Computed values

compound & space group & system & functional & result \\
\hline
Fe2CuCo2NiCd2 & P-4m2 & - & rev-vdW-DF2 & net magnetic moment μ 1.0 μB per atom \\
cubic GdIr$_{3}$C & Pm$\bar{3}$m, No. 221 & - & DFT (r2SCAN) & net magnetic moment μ 1.4 μB per atom \\
tetragonal Ca$_{6}$Mg$_{2}$CN & P4/mmm, No. 123 & 2 + 2 superlattice & DFT (r2SCAN) & heat of formation -0.2 eV per atom \\
orthorhombic CoAgCu$_{4}$ & Amm2, No. 38 & 1 + 1 superlattice & HISS & DOS within ~0.4 eV of E$_{F}$ 0.222 states/eV per atom; spin polarization ratio near the Fermi energy -1.71 %; largest atomic spin magnetic moment 1.927 Bohr magnetons \\
SrNiPtGe & P2/m & 1 + 1 superlattice & DFT (r2SCAN) & mean bond length at the Ni site for 6-fold coordination 2.508 Å; mean bond length at the Pt site for 6-fold coordination 2.571 Å \\
orthorhombic MgAsP & I2$_{1}$2$_{1}$2$_{1}$, No. 24 & 1 + 1 superlattice & HSEsol & calculated electronic band gap 1.7 eV \\
CaCuBi & F-43m & - & PET-OMAD-S (machine-learned potential) & bulk modulus B$_{0}$ 52 GPa \\
orthorhombic CuNiO$_{2}$ & Pmmm, No. 47 & 3 + 3 superlattice & DFT (r2SCAN) & mean atomic volume 10 A^3/atom \\